DFT results

NaOsO3 (P-1)
functional: r2SCAN meta-GGA
mass density: 7.24 g/cc
E_coh: 4.94 eV/atom

SrPdSi3 (I4mm)
functional: r2SCAN meta-GGA
mass density: 4.97 g/cc
E_coh: 4.51 eV/atom
N(E_F): 0.31 per eV per atom

CrVO3(PO4) (P1)
functional: r2SCAN+U
mass density: 3.48 g/cc
energy relative to competing phases: 69 meV/atom

HfAuAl (R3m)
functional: r2SCAN meta-GGA
mass density: 11.91 g/cc
E_coh: 5.05 eV/atom
N(E_F): 0.33 per eV per atom

Li2Cu2O3 (C2/c)
functional: r2SCAN meta-GGA
mass density: 4.90 g/cc
energy relative to competing phases: 90 meV/atom
E_coh: 4.02 eV/atom

Ba2BiCoO6 (I4/mmm)
functional: PBE+U
mass density: 7.23 g/cc

Sr3Ag2Zn4Ge6 (I4/mmm)
functional: r2SCAN meta-GGA
mass density: 6.29 g/cc
E_coh: 3.09 eV/atom
N(E_F): 0.167 per eV per atom

AlB2-type NbB2 (P6/mmm)
functional: r2SCAN meta-GGA
mass density: 6.87 g/cc
E_coh: 7.03 eV/atom
N(E_F): 0.33 per eV per atom
observed: density = 6.9 g/cm³, cohesive energy = 7.05 eV per atom (hexagonal, atomization energy from thermochemical data at 298 K)

Li9Ge2 (P-1)
functional: r2SCAN meta-GGA
mass density: 1.98 g/cc
energy relative to competing phases: 21 meV/atom
E_coh: 2.28 eV/atom
N(E_F): 0.16 per eV per atom

MoCoP (P-62m)
functional: r2SCAN meta-GGA
mass density: 8.60 g/cc
E_coh: 5.13 eV/atom
N(E_F): 0.514 per eV per atom

LiNiO2 (C2/m)
functional: r2SCAN meta-GGA
mass density: 4.89 g/cc
energy relative to competing phases: 19 meV/atom
E_coh: 4.52 eV/atom
observed: LiNiO2 (R-3m): density = 4.78 g/cm³

CeCr2Si2N (P4/mmm)
functional: DFT (PBE)
mass density: 6.27 g/cc
energy relative to competing phases: 53 meV/atom
E_coh: 5.18 eV/atom
N(E_F): 0.83 per eV per atom